Formula & Space group & System & Method & Nearest-neighbor K-Sb distance (charge state +1) [angstrom] & Distance of the K atom from the lattice site, charge +1 [angstrom] & Nearest-neighbor K-As distance (charge state 0) [angstrom] & Distance of the K atom from the lattice site, charge 0 [angstrom] & Nearest-neighbor K-As distance (charge state -1) [angstrom] & Distance of the K atom from the lattice site, charge -1 [angstrom] \\
\hline
Al$_{2}$SbAs & P$\bar{4}$m2, #115 & aluminum-site potassium, an ordered alloy & r2SCAN+rVV10 & 3.06 & 1.01 & 2.90 & 1.06 & 2.90 & 1.09 \\